First-principles data

compound  symmetry  case  theory  remark  result
FeSeO3F  P21/c, no. 14  -  r2SCAN+rVV10  not the ground state  largest spin moment on one atom 4.061 μB
Sc2TiVO6  R3, no. 146  -  DFT (r2SCAN)  not the ground state  largest spin moment on one atom 2.098 μB
SrBPO5  P3121, no. 152  neutral hydrogen interstitial (H_{i}), supercell of 24 atoms  hybrid DFT (HSE06)  doubtful: differences from other cells or methods may come from unequal k-meshes, smearings or other settings  largest spin moment on one atom 0.688 μB
Y2CI2  R-3m, no. 166  neutral yttrium vacancy defect (Vac_{Y}), supercell of 35 atoms  r2SCAN+D3(BJ)  doubtful  largest spin moment on one atom 0.606 μB
CuBC4N4  P-43m  F substituting for C, 1 in 16  DFT (r2SCAN)  doubtful: this method may have relaxed the cell to another structure than the given one  largest spin moment on one atom 0.827 μB
CsMnAs  P4/nmm, no. 129  aluminum-on-manganese substitution (Al_{Mn}), site fraction 1/8  DFT-LDA  -  largest spin moment on one atom 3.376 μB
BaCuCoF6  C2, no. 5  -  r2SCAN+rVV10  -  largest spin moment on one atom 2.711 μB
Fe2P2O7  -  (010)-oriented film, roughly 12 angstroms thick  DFT (r2SCAN)  -  largest spin moment on one atom 3.487 μB
VOF2  P21/c, no. 14  -  PBEsol+U  -  largest spin moment on one atom 1.050 μB
BaVSn2F8  P-1, no. 2  -  HISS  -  largest spin moment on one atom 2.451 μB
FeCuO  P4/nmm  sheet, 2 layers  HISS  not the ground state; doubtful: the cells may be in different spin or electronic states, so their differences needn't come from the stated change  largest spin moment on one atom 3.568 μB
K2NiCl5  I4mm, no. 107  -  DFT-LDA  -  largest spin moment on one atom 0.598 μB
La6IrO12  R-3, no. 148  neutral interstitial lanthanum (La_{i}), supercell of 38 atoms  DFT (r2SCAN)  doubtful: the run may have ended in a false, metastable or unconverged electronic or spin state  largest spin moment on one atom 0.891 μB
KO2Cl  Cmcm  Se substituting for Cl, 1 in 8  r2SCAN+D3(BJ)-ATM  doubtful: the result may have an error that comes from the set-up or the analysis  largest spin moment on one atom 0.181 μB
perovskite NaCoF3  -  (100) slab, film thickness 5.6 Å  DFT (PBEsol)  not the ground state  largest spin moment on one atom 2.520 μB
LiLa2FeO6  R-3, no. 148  -  PBEsol+SOC  not the ground state  largest spin moment on one atom 2.290 μB; largest orbital moment on one atom, in size 0.001 μB
MnV2ZrO6  R3, no. 146  -  MS1  -  largest spin moment on one atom 4.477 μB
Cs2NiCl5  I4mm, no. 107  -  DD-r2SCANH  -  largest spin moment on one atom 1.241 μB
CuPtF6  R-3, no. 148  -  hybrid DFT (HSE06)  -  largest spin moment on one atom 0.872 μB
Ti3CoZn2  P4/mmm, no. 123  nickel-on-cobalt substitution (Ni_{Co}), site fraction 1/4  DFT (r2SCAN)  doubtful: two programs disagree under PBEsol  largest spin moment on one atom 1.506 μB
Cr3Mn3O8  C2/m, no. 12  -  DFT (r2SCAN)  not the ground state  largest spin moment on one atom 4.145 μB
Ti2Ta2Co  I4/mmm, no. 139  -  optB86b-vdW  -  largest spin moment on one atom 0.001 μB
trirutile Ta2VO6  -  -  r2SCAN+rVV10  not the ground state  largest spin moment on one atom 2.192 μB
KGdS2  R-3m, no. 166  (11-20) slab, film thickness 4.0 Å  PBEsol+SOC  -  largest spin moment on one atom 6.754 μB; largest orbital moment on one atom, in size 0.028 μB